Relaxed structures from a DFT study of interstitial H near the interface of orthorhombic Hf0.5Zr0.5O2(100) on amorphous SiO2

They can include metastable forms and reference structures, such as a clean host or a free molecule. Learned potentials proposed many of the starting structures, and made any amorphous part.

A periodic cell (HHf50O348Si74Zr50, net moment 1 μB), relaxed in HSE06:
523
Lattice="11.3553 11.343 0 -11.2586 11.343 0 0 0 25.8547" pbc="T T T"
O -1.613 7.978 0.023
O -0.095 10.246 0.05
O -1.568 19.318 0.021
O -0.055 21.591 0.061
O 2.882 6.001 0.15
O -6.35 7.643 0.241
O 4.952 7.653 0.244
O -4.511 12.399 0.176
O 6.798 12.407 0.182
O 2.932 17.337 0.163
O 0.354 6.778 0.319
O -4.037 8.84 0.257
O 7.27 8.845 0.273
O -1.941 13.221 0.278
O 9.366 13.227 0.289
O 0.396 18.117 0.321
O -8.853 10.917 0.385
O 2.459 10.928 0.375
O -6.352 15.478 0.408
O 4.952 15.475 0.411
Zr -2.184 4.12 0.962
Hf 1.102 4.975 0.969
Zr -8.846 13.17 0.968
Zr 2.468 13.172 0.95
Zr -2.142 15.457 0.954
Hf 1.144 16.308 0.953
Hf -7.746 9.291 1.068
Hf 3.56 9.305 1.081
Zr -0.006 8.587 1.204
Zr 0.037 19.927 1.209
Zr 4.648 5.841 1.297
Zr -4.47 10.684 1.286
Zr 6.842 10.691 1.289
Zr 4.7 17.18 1.303
Hf -3.076 7.393 1.406
Hf -0.792 11.939 1.434
Hf 10.512 11.941 1.448
Hf -5.343 14.122 1.363
Hf 5.966 14.124 1.371
Hf -3.028 18.733 1.411
O -2.512 10.74 1.75
O 8.795 10.744 1.758
O -7.014 12.959 1.791
O 4.297 12.951 1.782
O -0.346 15.05 1.844
O -0.391 3.709 1.853
O -4.714 6.202 1.877
O 1.863 8.456 1.899
O -4.669 17.547 1.876
O 1.908 19.799 1.895
O -5.983 10.088 2.413
O 5.332 10.084 2.416
O 0.987 12.428 2.45
O -3.569 14.666 2.429
O 2.07 14.748 2.435
O 7.741 14.667 2.44
O 0.932 1.087 2.468
O 2.019 3.399 2.454
O -2.417 5.609 2.593
O 3.201 5.58 2.65
O -1.397 7.926 2.564
O -2.372 16.95 2.596
O -1.348 19.267 2.569
O -7.153 7.921 2.668
O 4.159 7.915 2.673
O -0.275 10.226 2.689
O -4.78 12.363 2.747
O 3.258 16.933 2.663
O -0.227 21.569 2.701
O 6.528 12.364 2.752
O 0.709 6.148 2.936
O 0.759 17.492 2.939
O -3.817 8.691 2.96
O 7.497 8.684 2.971
O -8.289 10.746 3.036
O 3.026 10.736 3.012
O -5.961 15.387 3.002
O 5.346 15.39 3.003
O -1.51 1.629 3.11
O -1.462 12.969 3.097
Zr 0.261 2.846 3.626
Zr 2.429 7.32 3.624
Zr 4.651 11.842 3.613
Zr -6.662 11.852 3.62
Zr 0.31 14.187 3.613
Zr 2.47 18.671 3.623
Zr -4.245 5.117 3.658
Zr -2.038 9.69 3.722
Zr 9.272 9.689 3.735
Zr -4.198 16.456 3.657
Hf 3.436 4.076 4.02
Hf -0.998 6.298 4.021
Hf -5.654 8.592 3.97
Hf 5.661 8.585 3.97
Hf -10.046 10.881 3.992
Hf 1.266 10.873 3.974
Hf -3.305 13.155 4.017
Hf 8.004 13.156 4.029
Hf 3.481 15.428 4.016
Hf -0.948 17.638 4.023
O -0.952 4.246 4.529
O -5.468 6.536 4.48
O 5.847 6.534 4.479
O 1.273 8.794 4.509
O -3.189 11.106 4.531
O 8.118 11.105 4.535
O -7.739 13.334 4.472
O 3.576 13.337 4.452
O -0.902 15.586 4.522
O 1.313 20.141 4.514
O 0.519 1.282 5.035
O -6.233 10.347 5.034
O 5.085 10.342 5.028
O 0.576 12.616 5.008
O 2.769 5.813 5.118
O -1.726 8.092 5.055
O -3.944 14.903 5.057
O 7.355 14.905 5.063
O 2.812 17.163 5.125
O -1.673 19.435 5.067
O 1.693 3.548 5.238
O -2.824 5.825 5.224
O 1.739 14.894 5.214
O -2.769 17.164 5.236
O -7.346 8.081 5.273
O 3.966 8.075 5.273
O -0.575 10.367 5.262
O -5.051 12.639 5.342
O 6.261 12.637 5.344
O -0.532 21.72 5.282
O 0.206 6.537 5.71
O -4.328 8.828 5.664
O 6.989 8.824 5.67
O -8.821 11.094 5.719
O 2.508 11.092 5.691
O -2.068 13.372 5.738
O -6.555 15.609 5.706
O 4.741 15.608 5.712
O 0.249 17.88 5.715
O 9.233 13.374 5.757
Zr 2.395 13.139 6.248
Zr -2.19 4.084 6.304
Zr 4.591 6.339 6.29
Zr 0.088 8.625 6.27
Zr -4.448 10.893 6.288
Zr 6.868 10.889 6.291
Zr -8.939 13.143 6.292
Zr -2.143 15.42 6.299
Zr 4.628 17.688 6.288
Zr 0.131 19.976 6.279
Hf -3.179 7.432 6.591
Hf -7.651 9.684 6.621
Hf 3.67 9.681 6.613
Hf -0.898 11.962 6.586
Hf 10.423 11.98 6.619
Hf -3.128 18.771 6.601
Hf 1.373 5.135 6.66
Hf -5.392 14.227 6.673
Hf 5.917 14.225 6.664
Hf 1.416 16.485 6.654
O -4.876 6.25 7.113
O 1.93 8.597 7.146
O -4.815 17.592 7.112
O 1.975 19.915 7.14
O -0.355 3.995 7.174
O -2.623 10.839 7.168
O 8.685 10.848 7.187
O -7.116 13.096 7.196
O 4.205 13.08 7.175
O -0.295 15.323 7.164
O 0.889 12.472 7.549
O 0.834 1.142 7.599
O -1.406 7.962 7.636
O 3.148 5.677 7.688
O -5.894 10.244 7.656
O 5.421 10.244 7.652
O -3.619 14.787 7.714
O 7.681 14.79 7.722
O 3.19 17.013 7.699
O -1.353 19.304 7.66
O -2.528 5.7 7.841
O -0.266 10.222 7.817
O -0.221 21.571 7.836
O 1.993 3.407 7.943
O -7.036 7.988 7.872
O 4.284 7.988 7.865
O 2.088 14.719 7.885
O -2.457 17.028 7.872
O -4.726 12.513 7.984
O 6.581 12.516 7.989
O 0.764 6.287 8.332
O -3.779 8.584 8.316
O 7.535 8.579 8.321
O 0.797 17.616 8.343
O -1.525 1.773 8.421
O -8.231 10.834 8.373
O 3.088 10.836 8.363
O -1.468 13.101 8.386
O -6.022 15.331 8.401
O 5.297 15.32 8.412
Zr 0.309 14.13 8.837
Zr -4.355 5.23 8.91
Zr 2.519 7.436 8.878
Zr -2.073 9.746 8.879
Zr 9.226 9.754 8.895
Zr -4.302 16.575 8.929
Zr 2.545 18.785 8.884
Zr 0.187 2.895 8.955
Zr -6.499 11.993 8.971
Zr 4.808 11.993 8.963
Hf 1.244 10.783 9.136
Hf -1.086 6.429 9.178
Hf -10.077 10.838 9.152
Hf -1.059 17.801 9.208
Hf -5.597 8.718 9.284
Hf 5.717 8.713 9.294
Hf 3.483 15.401 9.348
Hf 3.437 4.048 9.36
Hf -3.312 13.29 9.363
Hf 7.991 13.282 9.359
O -5.589 6.624 9.684
O 5.714 6.625 9.699
O 1.221 8.762 9.663
O 1.269 20.129 9.656
O -0.984 4.369 9.824
O -0.918 15.635 9.81
O -2.973 11.288 9.971
O 8.319 11.296 9.979
O -7.709 13.325 9.999
O 3.595 13.338 9.985
O 0.647 1.23 10.108
O 0.734 12.537 10.056
O -1.698 8.169 10.225
O -6.143 10.472 10.249
O 5.189 10.482 10.238
O -1.645 19.514 10.247
O 2.728 5.843 10.255
O 2.802 17.19 10.269
O -2.886 5.986 10.395
O -0.573 10.383 10.356
O -4.059 15.058 10.357
O 7.359 15.065 10.411
O -2.847 17.31 10.448
O -0.532 21.734 10.373
O -7.405 8.214 10.543
O 3.891 8.216 10.535
O 1.612 3.555 10.636
O -5.047 12.778 10.624
O 6.256 12.808 10.64
O 1.619 14.919 10.574
H -0.43 15.503 10.64
O -4.278 8.975 10.932
O 7.048 8.978 10.922
O 0.007 6.566 11.014
O 4.717 15.668 11.042
O 0.1 17.905 10.988
O -2.132 2.234 11.142
O -9.03 10.864 11.125
O 2.293 10.857 11.112
O -2.105 13.555 11.13
O -6.614 15.68 11.06
Zr 4.451 6.425 11.449
Zr 4.529 17.775 11.441
Zr -2.255 4.298 11.493
Zr 0.122 8.678 11.451
Zr -9.074 12.915 11.52
Zr 2.233 12.893 11.491
Zr 0.19 20.026 11.45
Hf -1.296 11.762 11.644
Zr -4.573 10.981 11.687
Zr 6.748 10.967 11.694
Hf 10.043 11.775 11.672
Zr -2.497 15.576 11.732
Hf -3.067 7.58 11.824
Hf 1.235 5.285 11.86
Hf 1.34 16.667 11.878
Hf -3.015 18.912 11.857
Hf -5.34 14.421 12.115
Hf 5.961 14.409 12.109
O -4.909 6.407 12.154
O 6.359 6.435 12.199
O 1.805 8.264 12.299
Hf -7.942 9.523 12.312
Hf 3.344 9.512 12.336
O 1.881 19.592 12.284
O -0.396 15.386 12.432
O -0.441 4.012 12.518
O 0.322 12.867 12.542
O 0.279 1.506 12.607
O -2.858 11.135 12.595
O 8.46 11.163 12.598
O 3 5.863 12.841
O -1.421 8.216 12.878
O -0.352 10.363 12.939
O 3.1 17.196 12.862
O -1.349 19.548 12.884
O -2.52 5.833 12.984
O -7.796 12.368 12.979
O 3.509 12.384 12.963
O -0.289 21.694 12.953
O -6.144 10.435 13.089
O 5.148 10.438 13.078
O -5.172 12.644 13.134
O 6.13 12.643 13.143
O -2.561 17.265 13.139
O -6.669 7.788 13.166
O 4.584 7.829 13.157
O 1.936 14.673 13.234
O 7.503 15.187 13.225
O 1.886 3.308 13.289
Si 0.319 14.259 13.339
Si 0.279 2.892 13.417
O -3.939 15.294 13.404
O -4.006 8.324 13.515
O 7.255 8.416 13.482
Si -5.186 7.279 13.563
Si 6.078 7.367 13.572
O -6.737 14.794 13.585
O 4.577 14.79 13.565
O 0.792 5.881 13.774
Si -6.467 11.895 13.787
Si 4.828 11.892 13.778
O 0.878 17.232 13.78
Si -0.992 9.319 14.015
Si -0.912 20.638 14.029
Si -3.489 5.19 14.138
O -8.595 9.877 14.172
O 2.685 9.899 14.189
Si 2.261 6.166 14.33
Si -3.542 16.647 14.286
Si 2.351 17.496 14.345
Si 3.163 3.552 14.396
Si 3.205 14.875 14.366
O -4.81 6.064 14.609
O -4.841 17.571 14.704
O 0.28 8.767 14.826
O -0.238 14.051 14.793
O 0.368 20.081 14.825
O -0.289 2.689 14.865
O -2.133 9.624 15.121
O 9.216 9.6 15.144
O 2.883 4.933 15.179
O 2.503 7.486 15.206
Si 1.846 8.974 15.195
O 2.942 16.242 15.181
O 2.602 18.812 15.216
Si 1.935 20.296 15.186
O 4.789 12.036 15.405
O -6.493 12.059 15.413
O 2.893 13.71 15.45
O -2.614 5.015 15.48
O -8.382 13.749 15.507
O -2.682 16.419 15.626
O -10.894 11.665 15.997
O 0.376 11.668 15.956
Si -0.204 13.157 16.139
Si -0.263 1.786 16.202
Si -7.138 13.215 16.382
Si 4.122 13.19 16.359
O -1.814 7.382 16.455
O 5.076 14.507 16.533
O -1.729 18.734 16.536
Si -2.127 8.969 16.619
O 9.542 12.929 16.603
O -1.754 12.994 16.551
O -6.167 14.519 16.573
Si -1.917 5.796 16.727
O -9.507 9.579 16.696
O 1.743 9.602 16.709
Si -2.029 20.323 16.657
Si -1.861 17.155 16.818
O -0.522 5.046 17.07
Si 0.496 10.542 17.141
O -0.463 16.376 17.054
O 0.607 14.022 17.238
Si 0.62 21.866 17.158
O 0.516 2.66 17.312
O 7.515 14.417 17.311
O -3.551 9.162 17.423
O -0.899 9.72 17.381
O -3.746 14.407 17.409
O -0.788 21.069 17.402
O 7.804 9.19 17.451
Si 6.058 14.927 17.745
Si -5.202 14.934 17.803
O -7.573 12.768 17.884
O 3.689 12.755 17.866
Si -2.516 13.507 17.872
Si 8.723 13.523 17.856
Si -0.25 3.833 18.123
O -2.712 5.586 18.1
Si -0.148 15.166 18.099
O 6.113 16.5 18.148
O -5.122 16.51 18.194
O -2.568 16.931 18.238
O -10.406 11.336 18.521
O 0.745 11.4 18.497
O -1.603 3.118 18.693
O -3.054 12.231 18.678
O 8.113 12.301 18.699
O -1.465 14.419 18.709
Si -4.26 8.922 18.89
Si 7.092 8.938 18.914
Si -4.004 5.816 19
O 5.581 14.089 19.038
O -5.705 14.105 19.092
Si -3.904 17.171 19.073
O -5.873 9.062 19.184
O 5.478 9.07 19.199
O -4.03 7.387 19.287
O 7.327 7.406 19.317
Si 4.272 13.195 19.334
O 0.747 15.676 19.314
O 0.635 4.325 19.352
Si -7.013 13.201 19.36
O 1.286 6.88 19.685
O 1.316 18.244 19.69
O -3.553 9.957 19.909
O 7.8 9.978 19.928
O 0.647 9.375 19.976
Si 0.31 10.934 19.984
Si -2.795 11.373 20.014
Si 8.506 11.424 19.991
Si 0.373 22.294 19.981
O 10.081 11.267 20.068
O -6.57 11.878 20.146
O 4.722 11.878 20.127
O 0.591 20.715 20.075
O -1.245 11.123 20.243
O -3.864 5.069 20.417
Si 1.15 5.425 20.381
O -8.24 8.719 20.423
O 3.116 8.668 20.439
O -7.97 14.005 20.409
O 3.324 14.009 20.382
Si 1.219 16.776 20.366
O -3.803 16.437 20.497
Si 1.568 8.217 20.553
Si -6.635 8.792 20.612
Si 4.715 8.787 20.624
Si 1.58 19.575 20.576
O 2.613 5.082 20.933
O 2.691 16.449 20.911
O 1.063 11.752 21.137
O -10.276 11.764 21.164
O -3.298 12.248 21.249
O 5.124 15.678 21.234
O 8.069 12.239 21.288
O -6.195 15.711 21.257
O -6.124 7.448 21.36
O 5.25 7.454 21.375
Si 3.604 15.244 21.428
Si 3.553 3.901 21.452
O 0.176 5.532 21.673
O -6.262 9.935 21.701
O 5.064 9.948 21.702
Si -6.584 11.503 21.724
Si 4.732 11.515 21.709
Si 6.627 15.959 21.7
O 0.247 16.851 21.664
Si -4.694 15.961 21.752
O 1.019 7.967 22.063
O 1.094 19.279 22.095
O -4.057 14.593 22.298
O 7.286 14.609 22.266
O -8.003 11.765 22.389
O 3.318 11.774 22.386
Si -4.031 12.996 22.441
Si 7.297 13.014 22.435
O 5.804 12.411 22.518
Si -9.575 11.982 22.585
Si 1.743 11.978 22.568
O -5.517 12.384 22.555
O -4.807 5.774 22.831
Si 0.442 6.646 22.826
Si 0.502 17.954 22.833
Si -5.841 7.022 22.899
Si 5.481 7.031 22.922
O -4.77 17.104 22.898
O 3.339 3.662 23.045
O 3.378 15.005 23.019
O 1.375 2.112 23.18
O 1.422 13.45 23.16
O 4.093 6.712 23.662
O -0.907 6.771 23.697
O -10.077 10.904 23.695
O 1.241 10.901 23.681
O 4.146 18.017 23.667
O -0.855 18.093 23.692
O 1.621 6.263 23.843
O -5.135 8.217 23.757
O 6.189 8.227 23.774
O -3.176 12.724 23.792
O 8.127 12.747 23.801
O 1.671 17.563 23.86
Si 2.531 14.181 24.131
Si 2.487 2.837 24.153
Si 2.831 6.962 24.675
Si 2.884 18.281 24.676
O -7.963 13.073 24.985
O 3.346 13.079 24.967
O 2.67 8.483 25.189
O 2.726 19.806 25.178
Si -1.106 6.439 25.286
Si -5.42 8.671 25.263
Si 5.889 8.681 25.276
Si -10.163 11.085 25.281
Si 1.15 11.086 25.267
Si -3.323 13.236 25.291
Si 7.984 13.248 25.302
Si -1.062 17.778 25.284
O 1.861 3.57 25.513
O -0.616 4.798 25.546
O 1.905 14.914 25.491
O -0.573 16.136 25.539
O -6.089 10.094 25.652
O 5.222 10.105 25.659
O -3.809 14.737 25.651
O 7.498 14.747 25.665
O 0.592 1.206 25.802
O -2.654 5.892 25.837
O 0.642 12.55 25.785
O -2.609 17.232 25.838
